First-principles data

The N_O–Zr_Si pair in low quartz (silica) (ground-state structure at each charge state q) was studied in HSE06 hybrid DFT (remark: not checked against measurements), where its (2+/+) charge transition level above the VBM equals 1.50 eV.

Within G0W0 from r2SCAN + r2SCAN relaxation energies, the point defect Mo_Al in ordered Ga0.75Al0.25P in P-43m (alloy with ordered site occupancies) (remark: less sure for a partly filled d or f shell; not converged with the cell's size; not checked against measurements) is found to have a (0/-) charge transition level above the VBM of 1.73 eV.

Within HSE06 hybrid DFT, Fe on Zn's site in zinc-blende ZnS in F-43m (remark: less sure for a partly filled d or f shell; the host's gap may be too narrow; this method missed its lab check) is found to have a (+/0) charge transition level above the VBM of 0.66 eV, a (+/0) charge transition level below the CBM of 2.71 eV, a (0/-) charge transition level above the VBM of 3.21 eV and a (0/-) charge transition level below the CBM of 0.16 eV. In the lab, ZnS (phase not stated) shows a defect level above the valence band of 2.01 eV (for Fe, donor (0/+), substitutional on cation site) and a defect level above the valence band of 1.75 eV (for Fe, single donor (0/+)).

Within HSE06 hybrid DFT, the point defect Ir_Ba in rhombohedral barium titanate (remark: spin-orbit coupling matters here, and is left out; less sure for a partly filled d or f shell; a charge may not be stable; the host's gap is unsure) is found to have a (+/0) charge transition level above the VBM of 2.72 eV, a (+/0) charge transition level below the CBM of 1.44 eV, a (0/-) charge transition level above the VBM of 2.77 eV and a (0/-) charge transition level below the CBM of 1.39 eV.

Within HSE06 hybrid DFT, the Si_C–O_i pair in 4H-silicon carbide (ground-state structure at each charge state q) (remark: its two charges lie on unlike sites or axes; not checked against measurements) is found to have a (0/2-) charge transition level above the VBM of 2.79 eV, a pressure coefficient of the (0/-2) transition level relative to the valence band maximum of 5 meV/GPa and a linear pressure coefficient of E_CBM − ε(0/-2) of -3 meV/GPa.

The Ge_Al–N_O pair in alpha-alumina in R-3c (ground-state structure at each charge state q) was studied in r2SCAN meta-GGA (remark: the pair may not be bound; its two charges lie on unlike sites or axes; not checked against measurements), where its (0/2-) charge transition level above the VBM equals 5.63 eV, its pressure coefficient of the (0/-2) transition level relative to the valence band maximum equals 40 meV/GPa and its linear pressure coefficient of E_CBM − ε(0/-2) equals 9 meV/GPa.

Within DD-r2SCAN, the C_Si–Fe_i pair in diamond cubic silicon (spin state with total moment 3 μB for defect charge +1 and 2 μB for defect charge 0, metastable form of the defect at charge 0) (remark: the pair isn't bound at some charges) is found to have a (+/0) charge transition level above the VBM of 0.85 eV and a (+/0) charge transition level below the CBM of 0.30 eV.

Interstitial O in InAl7N8 in Cm (an ordered alloy) was studied in HSE06 hybrid DFT (remark: a lower state may be missing; the host's gap may be too narrow; this method missed its lab check), where its (+/0) charge transition level above the VBM equals 1.02 eV.

Within r2SCAN with HSE06 band edges, the point defect Mn_i in ordered Sc0.125Al0.875N in Cm (alloy with ordered site occupancies) (remark: a lower state may be missing; less sure for a partly filled d or f shell; an unsure finite-size correction; the host's gap may be too narrow) is found to have a (4+/3+) charge transition level above the VBM of 0.76 eV, a (4+/3+) charge transition level below the CBM of 4.59 eV, a (3+/2+) charge transition level above the VBM of 1.47 eV and a (3+/2+) charge transition level below the CBM of 3.87 eV.

NH3 on S's site in free-standing monolayer 2H-WS2 was studied in r2SCAN+rVV10+SOC (remark: such values missed their lab check), where its (2+/+) charge transition level above the VBM equals -0.84 eV, its (2+/+) charge transition level below the CBM equals 2.56 eV and its CTL (+2/+1) w.r.t. vacuum equals -6.57 eV.

The point defect Co_Hf in ordered Hf0.5Zr0.5O2 in P-1 (alloy with ordered site occupancies) was studied in DD-RSH-CAM (remark: less sure for a partly filled d or f shell; this method missed its lab check), where its (2+/0) charge transition level above the VBM equals 1.48 eV, its (2+/0) charge transition level below the CBM equals 5.04 eV, its (0/-) charge transition level above the VBM equals 1.79 eV, its (0/-) charge transition level below the CBM equals 4.74 eV, its (-/2-) charge transition level above the VBM equals 2.72 eV and its (-/2-) charge transition level below the CBM equals 3.80 eV.

an extra W atom in borosilicate glass with four B to 15 Si (mean over cells' lowest sites) was studied in r2SCAN meta-GGA (remark: not checked against measurements; the glass is a bond-switching model), where its (3+/2+) charge transition level above the VBM equals 0.33 eV, its (2+/+) charge transition level above the VBM equals 1.60 eV and its (+/0) charge transition level above the VBM equals 2.69 eV.

Within DD-r2SCAN, the Al_Si–V_N pair in β-silicon nitride (at the N site with 3 Si neighbors (average distance 1.74 Å), spin moment 1 μB in the -1 charge state and 0 μB in the -2 charge state) (remark: the pair isn't bound at some charges) is found to have a (-/2-) charge transition level above the VBM of 4.60 eV and a (-/2-) charge transition level below the CBM of 2.35 eV.

The point defect I_Te in 2H-molybdenum ditelluride was studied in G0W0 from r2SCAN + r2SCAN+rVV10 relaxation energies (remark: not converged with the cell's size; not checked against measurements), where its (+/0) charge transition level above the VBM equals 0.90 eV.

Within r2SCAN with HSE06 band edges, Ru on Zr's site in Pb2ZrTiO6 in R3m (remark: less sure for a partly filled d or f shell; a charge may not be stable; the host's gap is unsure) is found to have a (4+/3+) charge transition level above the VBM of 0.46 eV, a (4+/3+) charge transition level below the CBM of 3.42 eV, a (3+/2+) charge transition level above the VBM of 0.51 eV, a (3+/2+) charge transition level below the CBM of 3.37 eV, a (2+/+) charge transition level above the VBM of 0.59 eV and a (2+/+) charge transition level below the CBM of 3.29 eV.

The point defect Co_i in silicon carbodiimide nitride in Aea2 was studied in DD-RSH-CAM (remark: a lower state may be missing; less sure for a partly filled d or f shell; this method missed its lab check), where its (2+/+) charge transition level above the VBM equals 3.67 eV, its (2+/+) charge transition level below the CBM equals 3.79 eV, its (+/-) charge transition level above the VBM equals 5.10 eV, its (+/-) charge transition level below the CBM equals 2.36 eV, its (-/2-) charge transition level above the VBM equals 5.75 eV and its (-/2-) charge transition level below the CBM equals 1.71 eV.

Within DD-r2SCAN, the point defect Fe_Ge in tetragonal germanium dioxide (ground-state structure at each charge state q) (remark: not checked against measurements) is found to have a (0/-) charge transition level above the VBM of 1.43 eV, a pressure coefficient of the (0/-1) transition level relative to the valence band maximum of 40 meV/GPa and a linear pressure coefficient of E_CBM − ε(0/-1) of 12 meV/GPa.

The point defect Si_i in alpha-bismuth selenide was studied in HSE06 hybrid DFT (remark: a lower state may be missing; spin-orbit coupling matters here, and is left out; this method missed its lab check), where its (4+/2+) charge transition level above the VBM equals 0.67 eV and its (4+/2+) charge transition level below the CBM equals 0.17 eV.

K on Sb's site in orthorhombic Sb2Se3 in Pnma (on the 4c site with 6 Se neighbours at a mean 2.95 Å) was studied in r2SCAN+rVV10 with HSE06 band edges, where its (0/2-) charge transition level above the VBM equals 0.36 eV and its (0/2-) charge transition level below the CBM equals 1.05 eV.

The Ge_Zr–Si_Zr pair in monoclinic zirconia (ground-state structure at each charge state q) was studied in DD-r2SCAN (remark: not checked against measurements), where its (+/0) charge transition level above the VBM equals 1.22 eV, its pressure coefficient of the (+1/0) transition level relative to the valence band maximum equals 10 meV/GPa and its linear pressure coefficient of E_CBM − ε(+1/0) equals -8 meV/GPa.

The point defect Ga_Cd in sphalerite-type cadmium telluride was studied in HSE06 + a hydrogenic model with r2SCAN's band mass (remark: spin-orbit coupling matters here, and is left out; this method missed its lab check), where its (+/0) charge transition level above the VBM equals 1.56 eV and its (+/0) charge transition level below the CBM equals 0.01 eV. Experiment gives CdTe (F-43m) a defect level below the conduction band of 13.83 meV (for Ga, donor, Cd site, photoluminescence).

Within DD-PBE0 on r2SCAN geometries, Ag dissolved interstitially in amorphous silicon nitride SiN:H with 20% H (ensemble mean over amorphous models, lowest-energy site in each) (remark: not checked against measurements; the glass is a bond-switching model; the guest binds to a flaw of the glass in some cells) is found to have a (+/-) charge transition level above the VBM of 3.51 eV.

Ca on Ta's site in ferroelectric LiTaO3 in R3c was studied in HSE06 hybrid DFT (remark: the host's gap is unsure), where its (+/3-) charge transition level above the VBM equals 1.60 eV and its (+/3-) charge transition level below the CBM equals 3.83 eV.

Within r2SCAN+rVV10+SOC, free-standing 2H-MoS2 ML with Ni at one Mo site and an H atom adsorbed beside it (remark: such values missed their lab check) is found to have a (-/2-) charge transition level above the VBM of 2.35 eV, a (-/2-) charge transition level below the CBM of -0.62 eV and a CTL (-1/-2) w.r.t. vacuum of -3.78 eV.